Calculated properties

At the r2SCAN shifted to the HSE06 gap level, AuSiAs [C2, No. 5] shows a principal refractive index at 589 nm (40° from a) of 4.21, a n_b(589 nm) of 4.98 and a principal refractive index at 589 nm (axis inclined 11° to c) of 5.55. At the r2SCAN+U shifted to the HSE06 gap level, PbCrO(BO₃) [Pnma, No. 62] shows a refractive index along the a axis at 589 nm of 2.06, a n_b(589 nm) of 2.22 and a refractive index n_c at 589 nm of 2.18. According to r2SCAN+U shifted to the HSE06 gap, MgMnF4 [P21/c] has a principal refractive index at 589 nm (27° from a) of 1.44, a n_b(589 nm) of 1.44 and a principal refractive index at 589 nm (axis inclined 49° to c) of 1.46. In experiments on MgMnF4 (phase not stated), the refractive index is 1.452 (at 589 nm, greatest principal value). At the r2SCAN+rVV10 shifted to the HSE06 gap level, Cs₃Cd₂InBr₈ [P3̄m1, No. 164] shows a RI at 589 nm (polarization ⊥ c) of 1.94 and a refractive index n_c at 589 nm of 2.03. According to r2SCAN+rVV10 shifted to the HSE06 gap, NaIn₂AlCl₆ [P3̄m1, No. 164] has a RI at 589 nm (polarization ⊥ c) of 1.97 and a refractive index n_c at 589 nm of 1.91. According to r2SCAN+rVV10 shifted to the HSE06 gap, SrTeO₃ [R3̄, No. 148] has a RI at 589 nm (polarization ⊥ c) of 1.93 and a refractive index n_c at 589 nm of 1.78. According to r2SCAN shifted to the HSE06 gap, NaLiSc2F8 [Cmmm] has a refractive index along the a axis at 589 nm of 1.49, a n_b(589 nm) of 1.42 and a refractive index n_c at 589 nm of 1.47. According to r2SCAN+rVV10 shifted to the HSE06 gap, Rb₂SeI₂Br₄ [I4/m, No. 87] has a RI at 589 nm (polarization ⊥ c) of 2.69 and a refractive index n_c at 589 nm of 3.55. According to r2SCAN+rVV10 shifted to the HSE06 gap, BaAg₂GeSe₂S₂ [C2, No. 5] has a n (λ = 589 nm, E nearly ⊥ bc) of 2.59, a principal refractive index at 589 nm (axis inclined 10° to c) of 2.81 and a n_b(589 nm) of 2.82. According to r2SCAN shifted to the HSE06 gap, Cu₂Mg₃(PO₄)₃ [C2/c, No. 15] has a refractive index at 589 nm for light polarized nearly perpendicular to the ab plane of 1.68, a n_b(589 nm) of 1.74 and a principal refractive index at 589 nm (3° from a) of 1.75. According to r2SCAN shifted to the HSE06 gap + SOC, Sr2PaScAs4 [P2/m] has a principal refractive index at 589 nm (axis inclined 43° to c) of 3.27, a principal refractive index at 589 nm (24° from a) of 3.75 and a n_b(589 nm) of 3.82. At the r2SCAN+U+rVV10 shifted to the HSE06 gap level, KNa₂TiCl₆ [P1, No. 1] shows an index of refraction at 589 nm along a principal axis tilted 64° from b of 1.70, a principal refractive index at 589 nm (axis inclined 19° to c) of 1.72 and a principal refractive index at 589 nm (29° from a) of 1.72. At the r2SCAN+U shifted to the HSE06 gap level, CrTi3Sb2(PO4)6 [P1] shows a refractive index at 589 nm for light polarized nearly perpendicular to the ab plane of 1.37, an index of refraction at 589 nm along a principal axis tilted 25° from b of 1.84 and a principal refractive index at 589 nm (54° from a) of 1.88. According to r2SCAN+rVV10 shifted to the HSE06 gap, Bi₃OBr₇ [P3m1, No. 156] has a RI at 589 nm (polarization ⊥ c) of 2.50 and a refractive index n_c at 589 nm of 2.40. According to r2SCAN+U shifted to the HSE06 gap, Nd2ZnMnO6 [C2/m] has a principal refractive index at 589 nm (38° from a) of 2.35, an index of refraction at 589 nm along a principal axis tilted 12° from b of 2.36 and a refractive index n_c at 589 nm of 2.41. According to r2SCAN shifted to the HSE06 gap, Na₂Ho₂B₂TeO₁₀ [P2₁/c, No. 14] has a refractive index at 589 nm for light polarized nearly perpendicular to the ab plane of 1.77, a n_b(589 nm) of 1.77 and a principal refractive index at 589 nm (6° from a) of 1.79. At the r2SCAN+rVV10 shifted to the HSE06 gap level, ordered Mg₀.₅Hg₀.₅Se [P4̄m2, No. 115] shows a RI at 589 nm (polarization ⊥ c) of 2.80 and a refractive index n_c at 589 nm of 2.83. At the r2SCAN+rVV10 shifted to the HSE06 gap level, Cs₂GdTmS₄ [P3̄m1, No. 164] shows a RI at 589 nm (polarization ⊥ c) of 2.32 and a refractive index n_c at 589 nm of 2.25. At the r2SCAN shifted to the HSE06 gap + SOC level, LiAuS [Fddd, No. 70] shows a refractive index along the a axis at 589 nm of 2.85, a n_b(589 nm) of 2.87 and a refractive index n_c at 589 nm of 2.73. According to r2SCAN shifted to the HSE06 gap + SOC, CsBi₃S₅ [Pnma, No. 62] has a refractive index along the a axis at 589 nm of 3.79, a n_b(589 nm) of 4.20 and a refractive index n_c at 589 nm of 4.04. At the r2SCAN shifted to the HSE06 gap level, LiY2OsO6 [P21/c] shows a principal refractive index at 589 nm (axis inclined 5° to c) of 2.22, a principal refractive index at 589 nm (36° from a) of 2.28 and an index of refraction at 589 nm along a principal axis tilted 16° from b of 2.38. At the r2SCAN+rVV10 shifted to the HSE06 gap level, Ba₂OS [Pnma, No. 62] shows a refractive index along the a axis at 589 nm of 2.05, a n_b(589 nm) of 2.07 and a refractive index n_c at 589 nm of 2.09. According to r2SCAN shifted to the HSE06 gap, KPdPuS₃ [Cmcm, No. 63] has a refractive index along the a axis at 589 nm of 2.71, a n_b(589 nm) of 2.51 and a refractive index n_c at 589 nm of 2.89. At the r2SCAN shifted to the HSE06 gap level, NaAgBe₂Cl₆ [C2/c, No. 15] shows a principal refractive index at 589 nm (axis inclined 32° to c) of 1.73, a n_b(589 nm) of 1.74 and a principal refractive index at 589 nm (44° from a) of 1.75.